Calculated properties

According to DFT-PBEsol, a niobium atom occupying a titanium lattice site (next to 3 C and 1 N) in monoclinic Ti<sub>8</sub>C<sub>3</sub>N<sub>2</sub> (#12) (1/16 substitution) has an energy of substitution of 0.4 eV.
According to r²SCAN+SOC, an arsenic atom occupying a tin lattice site in tetragonal V<sub>3</sub>Sn (#123) (1/8 substitution) (remark: doubtful: it includes the strain energy of another functional's geometry) has an energy of substitution of -1.1 eV.
At the DFT-r2SCAN level, a tin atom occupying an antimony lattice site in monoclinic In<sub>3</sub>P<sub>2</sub>Sb (#4) (1/4 substitution) (remark: doubtful) shows an energy of substitution of 0.8 eV.
According to r²SCAN+SOC, Al substituting for B (3-fold site) in Nb3B4 (C2/m) (1 in 20) (remark: doubtful: it includes the strain energy of another functional's geometry) has an energy of substitution of 3.3 eV.
According to SevenNet-l3i5 (machine-learned potential), Na substituting for Bi in rhombohedral Bi2Se3 (R-3m) (1 in 14) (remark: doubtful: it includes the strain energy of another functional's geometry) has an energy of substitution of -0.6 eV.
According to MACE-MPA-0 (machine-learned potential), a cobalt atom occupying a copper lattice site in tetragonal Ti<sub>3</sub>Cu<sub>2</sub>Al (#123) (1/8 substitution) has an energy of substitution of -0.4 eV.
At the r²SCAN+rVV10 level, an arsenic atom occupying a sulfur lattice site (site 1 of 2) in trigonal SnHgS<sub>2</sub> (#156) (1/18 substitution) shows an energy of substitution of 1.6 eV.
At the DFT-r2SCAN level, a selenium atom occupying a phosphorus lattice site (next to 2 Al and 2 B) in monoclinic AlB<sub>2</sub>P<sub>2</sub>As (#5) (1/12 substitution) shows an energy of substitution of 0.6 eV.
According to DFT-PBEsol, a lead atom occupying a chromium lattice site in rhombohedral MgCr<sub>3</sub>VS<sub>8</sub> (#160) (1/6 substitution) has an energy of substitution of 1.7 eV.
At the MS-B86bl level, a cadmium atom occupying a silver lattice site (site 3 of 6) in trigonal Ag<sub>2</sub>Cu (#156) (1/24 substitution) (remark: doubtful: it includes the strain energy of another functional's geometry) shows an energy of substitution of -0.2 eV.
At the DFT-r2SCAN level, Zn substituting for Ga in RuPdGaAl (Pmmm) (1 in 8) shows an energy of substitution of 0.0 eV.
According to OFR2, a gallium atom occupying a copper lattice site in tetragonal copper aluminium ditelluride (#122) (1/10 substitution) (remark: doubtful: it includes the strain energy of another functional's geometry) has an energy of substitution of 1.4 eV.
At the DFT-r2SCAN level, a tungsten atom occupying a calcium lattice site in cubic monocalcium silicate perovskite (1/8 substitution) (remark: doubtful: the run may have ended in a false, metastable or unconverged electronic or spin state) shows an energy of substitution of 11.6 eV.
At the r²SCAN+D3(BJ) level, a potassium atom occupying a silver lattice site in tetragonal AgHg<sub>2</sub>BSe<sub>4</sub> (#82) (1/4 substitution) (remark: doubtful: it includes the strain energy of another functional's geometry) shows an energy of substitution of -1.0 eV.
At the GAM level, an antimony atom occupying a selenium lattice site in tetragonal Cd<sub>2</sub>SnSe<sub>4</sub> (#121) (1/20 substitution) (remark: doubtful: it includes the strain energy of another functional's geometry) shows an energy of substitution of 1.6 eV.
At the DFT-PBEsol level, Cu substituting for Si in chalcopyrite MgSiAs2 (I-42d) (1 in 10) shows an energy of substitution of 2.3 eV.
At the PET-MAD-S 1.6 (machine-learned potential) level, Rh substituting for Ti (site 1 of 2) in γ-Ti3O5 (C2/c) (1 in 12) shows an energy of substitution of 5.4 eV.
According to DFT-PBEsol, Mn substituting for Cu (site 2 of 3) in TiCu3Zn4 (P4/mmm) (1 in 12) has an energy of substitution of -0.1 eV.
According to BEEF-vdW, an aluminum atom occupying a silicon lattice site (site 9 of 10) in trigonal SnGeSi<sub>10</sub> (#156) (1/40 substitution) (remark: doubtful: it includes the strain energy of another functional's geometry) has an energy of substitution of 0.2 eV.
According to DFT (LDA), a chromium atom occupying a vanadium lattice site in tetragonal VMo<sub>7</sub> (#123) (1/4 substitution) (remark: doubtful: it includes the strain energy of another functional's geometry) has an energy of substitution of 0.8 eV.
According to SG4, Si substituting for Ga in TaPt9Ga2 (P4/mmm) (1 in 8) (remark: doubtful: it includes the strain energy of another functional's geometry) has an energy of substitution of 0.3 eV.
According to DFT (LDA), a tin atom occupying a cobalt lattice site in hexagonal Co<sub>3</sub>Si (#194) (1/18 substitution) (remark: doubtful: it includes the strain energy of another functional's geometry) has an energy of substitution of 2.0 eV.
According to DFT-r2SCAN, Na substituting for Mg (site 2 of 2) in Mg3V2O8 (Cmce) (1 in 6) has an energy of substitution of 4.6 eV.
According to SOGGA11, a lanthanum atom occupying a barium lattice site in orthorhombic BaCaZnSe<sub>3</sub> (#63) (1/6 substitution) (remark: doubtful: it includes the strain energy of another functional's geometry) has an energy of substitution of 1.0 eV.